DFT results

Q: What does DFT-r2SCAN give for a neutral vacancy on the Ti sublattice (site 1 of 2) in CaTi4O8 in R-3m (26 atoms per supercell)?
A: The electronic density of states near the Fermi level (within about 0.4 eV) is 0.540 states/eV per atom.

Q: What does DFT-r2SCAN give for Al incorporated on the Si sublattice in Ba2Ga3Si in P-6m2 (site fraction 1/4)?
A: The electronic density of states near the Fermi level (within about 0.4 eV) is 0.487 states/eV per atom.

Q: What does WC give for neutral Zn on the Ag site (14-fold site) in ScAg8Zn4 in C2/m (26 atoms per supercell)?
A: The electronic density of states near the Fermi level (within about 0.4 eV) is 0.439 states/eV per atom.

Task: estimate the r²SCAN+rVV10 result for Fe incorporated on the Ru sublattice (next to 8 Al) in TiTa2Ru5Al2 in P4/mmm (20% Fe doping).
Answer: electronic density of states near the Fermi level (within about 0.4 eV) 0.473 states/eV per atom

Task: estimate the r²SCAN+SOC result for Ru2Ni5Ge2Si2 in P3m1.
Answer: electronic density of states near the Fermi level (within about 0.4 eV) 0.556 states/eV per atom

Q: What does DFT-PBEsol give for Fe incorporated on the Ni sublattice in Mg4NiCu2 in R-3m (site fraction 1/4)?
A: The electronic density of states near the Fermi level (within about 0.4 eV) is 0.505 states/eV per atom, the electron spin polarization in an energy window around EF is -23.14 %, the total spin moment ms of the cell is 1.927 μB and the highest spin moment of any atom is 2.299 μB.

Q: What does DFT-r2SCAN give for Ti incorporated on the Nb sublattice (site 3 of 5) in TaNb12Sb3 in Pmmm (4.17% Ti doping)?
A: The electronic density of states near the Fermi level (within about 0.4 eV) is 0.761 states/eV per atom.

Task: estimate the DFT-HSE06 result for Fe incorporated on the W sublattice (next to 4 V and 4 W) in NbVW2 in F-43m (6.25% Fe doping).
Answer: electronic density of states near the Fermi level (within about 0.4 eV) 0.640 states/eV per atom

Q: What does GAM give for neutral Ta on the W site in Ta2WRu9 in P4/mmm (48 atoms per supercell)?
A: The electronic density of states near the Fermi level (within about 0.4 eV) is 1.114 states/eV per atom.

Task: estimate the mTASK result for Pt substituting for Co in Ru2IrCo in P-6m2 (25% Pt).
Answer: electronic density of states near the Fermi level (within about 0.4 eV) 0.942 states/eV per atom, electron spin polarization in an energy window around EF 1.69 % and highest spin moment of any atom 2.021 μB

Q: What does DFT-r2SCAN give for a neutral P vacancy (4-fold site) in Ba3Cu4P4 in P-3m1 (33-atom cell)?
A: The electronic density of states near the Fermi level (within about 0.4 eV) is 0.282 states/eV per atom.

Task: estimate the AM05 result for A15 Nb3Pt in Pm-3n (remark: doubtful).
Answer: electronic density of states near the Fermi level (within about 0.4 eV) 1.108 states/eV per atom

Q: What does optB86b-vdW give for ScCu2Ga3 in P6/mmm?
A: The electronic density of states near the Fermi level (within about 0.4 eV) is 0.312 states/eV per atom.

Q: What does DFT-r2SCAN give for Hf incorporated on the Zr sublattice (site 1 of 3) in Zr5NbC5 in C2/m (site fraction 1/15)?
A: The electronic density of states near the Fermi level (within about 0.4 eV) is 0.312 states/eV per atom.

Task: estimate the DFT-HSE06 result for Ag incorporated on the Ru sublattice (site 2 of 2) in Ru3Pt5 in P4/mmm (16.7% Ag doping).
Answer: electronic density of states near the Fermi level (within about 0.4 eV) 0.844 states/eV per atom

Q: What does DFT-r2SCAN give for Al incorporated on the Sn sublattice in Zr5GaSn3 in P6_3/mcm (site fraction 1/12)?
A: The electronic density of states near the Fermi level (within about 0.4 eV) is 0.620 states/eV per atom.